Q: What does r2SCAN+D3(BJ)+SOC give for Ge substituting for As (site 5 of 8) in InGa3Al4As8 (Cm) (1 in 24) (remark: doubtful)?
A: The calculated largest E<sub>g</sub> near the Fermi energy is 0.817 eV.

Q: What does PBEsol give for Hf<sub>2</sub>MnRh (P4/mmm)?
A: The lowest ω<sub>opt</sub>(Γ) (< 0 if imaginary) is 84.33 cm⁻¹.

Task: estimate the r²SCAN result for a neutral vacant Cs site (18-fold site) in Cs<sub>2</sub>Ga<sub>3</sub> (Fmmm) (30-atom simulation cell).
Answer: calculated E<sub>LUMO</sub> − E<sub>HOMO</sub> 0.000 eV

Task: estimate the SevenNet-l3i5 (machine-learned potential) result for Ti<sub>5</sub>AlPb<sub>2</sub> (I4/mcm).
Answer: enthalpy of formation -0.18 eV per atom

Q: What does HSE06 give for the (101) surface plane of TlAlPo<sub>2</sub> (I4/mcm) (slab thickness = 10.7 Å)?
A: The valence band maximum below the vacuum level is 4.84 eV.

Q: What does PBEsol give for Ga substituting for Al (next to 1 As and 3 Sb) in InAl3AsSb3 (Amm2) (1 in 12)?
A: The substitution energy is 0.10 eV.

Task: estimate the r²SCAN result for Ti<sub>4</sub>TaCo<sub>5</sub> (P4/mmm).
Answer: average DOS within approximately ±0.2 eV of the Fermi level 0.576 states/eV per atom, spin polarization P close to the Fermi level 68.76 % and maximum local spin moment 1.541 μ_B

Task: estimate the PBEsol result for a neutral native Ga interstitial in TiNbGaC (P6<sub>3</sub>mc) (32-atom simulation cell).
Answer: average DOS within approximately ±0.4 eV of the Fermi level 0.371 states/eV per atom

Task: estimate the r2SCAN+rVV10 result for the (100) surface of Cd2SnO4 (C2/m) (10.0 Å film).
Answer: valence band maximum below the vacuum level 6.47 eV

Q: What does r²SCAN give for a substitutional B impurity at the Se site (site 2 of 2) in Sc<sub>4</sub>Se<sub>3</sub>S (Cmmm) (substituted fraction x = 1/12)?
A: The a is 7.627 Å, the unit-cell edge length b is 10.75 Å, the lattice parameter c is 3.792 Å, the average distance from the impurity site to the 6 nearest atoms is 2.387 Å and the per-atom volume change ΔV/V<sub>0</sub> is -1.516 %.

Task: estimate the WC result for the (11-20) surface plane of Cd<sub>2</sub>SnS<sub>2</sub>Se (P3m1) (slab thickness = 5.9 Å).
Answer: electron work function 4.48 eV

Q: What does PET-OMat-S (machine-learned potential) give for the (100) surface of MgPtPd4 (Cmmm) (3.9 Å film)?
A: The surface energy is 1.49 J/m2.

Task: estimate the PBEsol result for a (110)-oriented slab of Sc<sub>3</sub>RuAg<sub>2</sub> (around 9 Å in thickness, indices relative to the ordered structure's axes, outermost Ag exchanged for Cu).
Answer: electron work function 3.66 eV

Q: What does r2SCAN+SOC give for Bi<sub>4</sub>Se<sub>4</sub>ICl<sub>3</sub> (Pm) (remark: doubtful: it includes the strain energy of another functional's geometry)?
A: The excess enthalpy over a mechanical mixture of Pnma BiSeI and Pnma BiSeCl is 9.585 meV/atom.

Q: What does HSEsol give for a substitutional Ca impurity at the Ba site (next to 3 Ba, 12 Mg and 1 Sr) in Ba<sub>3</sub>SrMg<sub>8</sub> (P3m1) (substituted fraction x = 1/9)?
A: The average DOS within approximately ±0.4 eV of the Fermi level is 0.657 states/eV per atom.

Task: estimate the PBEsol result for a neutral vacant Sc site (14-fold site) in Sc<sub>3</sub>Ru<sub>4</sub>Si (P4/mmm) (32-atom supercell, referenced to the pure elements).
Answer: ΔE<sub>f</sub> 4.67 eV

Task: estimate the r2SCAN+D4 result for the (100) surface plane of MgZn<sub>2</sub>S<sub>2</sub>Te (Imm2) (slab thickness = 8.0 Å).
Answer: electron affinity χ 3.21 eV

Q: What does LDA+U give for Li<sub>3</sub>SmBi<sub>2</sub> (P-3m1)?
A: The magnetic moment is 0.96 μB per atom.

Q: What does HISS give for the (010) surface plane of Zr<sub>2</sub>Ti<sub>3</sub>Ge<sub>4</sub> (P2<sub>1</sub>/c) (slab thickness = 10.3 Å)?
A: The calculated E<sub>g</sub> is 0.00 eV.

Q: What does r2SCAN+D3(BJ) give for laurionite-type SrHOI?
A: The enthalpy of formation is -2.17 eV per atom.

Task: estimate the r²SCAN result for RhPt<sub>2</sub>CuAl<sub>8</sub> (P422).
Answer: average DOS within approximately ±0.4 eV of the Fermi level 0.383 states/eV per atom

Q: What does r²SCAN give for a (010)-oriented slab of Sr<sub>2</sub>PtI (around 9 Å in thickness, indices relative to the ordered structure's axes, outermost I exchanged for Br)?
A: The electron work function is 2.35 eV.

Task: estimate the PBEsol result for Sr<sub>2</sub>Ir<sub>4</sub>GeSb<sub>3</sub> (P-4m2) (remark: doubtful: the average over energy may be far from the value at the Fermi level itself, and can even change the other way).
Answer: average DOS within approximately ±0.4 eV of the Fermi level 0.525 states/eV per atom

Q: What does BLYP give for a neutral vacant Br site in a sheet of scandium oxide bromide (24-atom simulation cell)?
A: The total spin moment per cell is 1 μ_B and the maximum local spin moment is 0.196 μ_B.